Calculated properties

Formula; Case; Theory; Remark; Transition-state energy relative to the isolated neutral passivated site and gas-phase HF [eV]; Total-energy change from separated reactants to separated products [eV]
SiO2 on strained Si0.75Ge0.25(110), lattice-matched in-plane to Si; Si dangling bond (backed by three Si, a centre of the Pb family) near the interface, 0.7 Å into the Si0.75Ge0.25 from interface 2, total charge 0, reaction: Si-H + HF → Si-F + H2; HSE06; "one path at one site in one model; an end point may not be fully relaxed; not checked against measurements"; 2.09; -0.58